a-InGaZnO4 obtained at a quenching rate of 3 K ps⁻¹, Ga atom (bonded to 5 O; 3.94 Å from the defect) at interstitial H (charge -1; as a hydroxyl; nearest metals Zn at 2.5 Å, Ga at 2.7 Å, Ga at 2.8 Å, Zn at 2.8 Å and In at 2.9 Å)
functional: r2SCAN meta-GGA
remark: not checked against measurements; a learned potential made the glass; metals trap two of the electrons, and in HSE06 such forms are almost never as stable as charge +1; without the cell's charged background, about 0.2 eV higher per unit of positive charge; with the core hole its sign may differ
initial-state Ga 1s binding energy relative to the average for gallium in the defect-free film: -0.25 eV
initial-state Ga 1s core-level binding energy shift relative to the same atom in the defect-free structure: 0.13 eV